r²SCAN+rVV10 predicts that the reaction Si-N + CH3OH → Si-OCH3 + H-N of one molecule with one Si-N bond in a-SiOCN containing 11 at.% H (Si₄₀O₄₀N₁₈C₁₀H₁₄ cell) (at one 1.72 Å bond picked for a low transition state, with the attacked Si bonded to 1 O and 3 N, and the leaving N to 1 H and 2 Si at angles of 116° and 116° to the bond, before the molecule comes) (remark: the glass is a bond-switching model) has a Bader charge of the attacked Si of 3.14 e and a Bader charge of the leaving N of -2.00 e.